Calculated properties

VASP (PBE, rigid bands) predicts that H|Ge1Si1|Br at +1% strain with 5×10¹² electrons per cm² has a ΔEg (Stark) of 6 meV.
Our DFT code (LDA, charged gate) predicts that CH3|Si6|CN at −3% strain with 11×10¹² electrons per cm² has a ΔEg (Stark) of -69 meV, an applied gate voltage of 2.28 V and a capacitive equivalent thickness of 1.72 nm.
VASP (PBE, rigid bands) gives H|Si5|NC at +1.5% strain with 12×10¹² electrons per cm² a ΔEg (Stark) of -94 meV, an applied gate voltage of 1.69 V and a capacitive equivalent thickness of 1.84 nm.
Our DFT code (LDA, rigid bands) gives F|Si3Ge2|H with 6×10¹² electrons per cm² a ΔEg (Stark) of -149 meV.
Our DFT code (LDA, rigid bands) gives H|Si2|Br at −1.5% strain with 5×10¹² electrons per cm² a ΔEg (Stark) of -36 meV.
Quantum ESPRESSO (PBE, charged gate) gives CN|Ge1Si1Ge2Si1|CN at −3% strain with 8.3×10¹² electrons per cm² a ΔEg (Stark) of -49 meV, an applied gate voltage of -2.80 V and a capacitive equivalent thickness of 1.81 nm.
VASP (PBE, rigid bands) predicts that H|Si2Ge1|H at +1% strain with 12×10¹² holes per cm² has a ΔEg (Stark) of -97 meV and a capacitive equivalent thickness of 1.78 nm.
DFT-r2SCAN gives Br|Si3|H with 25×10¹² holes per cm² a ΔEg (Stark) of 31 meV and a capacitive equivalent thickness of 1.38 nm.
Our DFT code (LDA, rigid bands) gives the Cl/Si1Ge2Si3/NC stack stretched by 1% and carrying 2.45×10¹³ holes cm⁻² a ΔEg (Stark) of 145 meV.
DFT-r2SCAN predicts that H|Si4|CH3 at +0.5% strain with 17×10¹² electrons per cm² has a ΔEg (Stark) of -47 meV.
DFT-r2SCAN gives F|Ge2|F at +1.6% strain with 5×10¹² electrons per cm² a ΔEg (Stark) of -9 meV.
VASP (PBE, rigid bands) predicts that Br|Si3|H at −2.5% strain with 19.3×10¹² electrons per cm² has a ΔEg (Stark) of 28 meV, an applied gate voltage of 1.65 V and a capacitive equivalent thickness of 1.43 nm.